First-principles data

When CuZnAlSe3 (space group C2221) is calculated with r2SCAN, the volume per atom is 22.0 Å^3/atom.
We ran r2SCAN on Cu2NiIn (space group Pnma) and found that its net magnetization is 0.00 Bohr magnetons per atom.